compound, space group, system, theory, remark, isotropic ¹¹⁹Sn hyperfine coupling constant A_iso [MHz], anisotropic part (A∥ − a)/2 of the ¹¹⁹Sn hyperfine interaction [MHz]
tetragonal rutile tin dioxide, -, "substitutional calcium on the tin site, charge +1, spin 3/2, about Cs symmetry, nucleus: Sn with 6 O at 1.98 to 2.13 Å, 2.13 Å from the atom with the most spin", PBEsol on HSE06 geometries, the ground state is unsure; not a gapped ground state in this method; the isotropic part lacks core polarization, 53.7, 1.00
monoclinic hafnium oxide, P21/c, "nitrogen-tin pair (N_i–Sn_Hf), charge 0, spin 1/2, about C1 symmetry, nucleus: Sn with 5 O at 2.02 to 2.14 Å and 1 N at 2.09 Å, part of the defect, 2.09 Å from the atom with the most spin", HSE06, the isotropic part lacks core polarization, 234, 6.14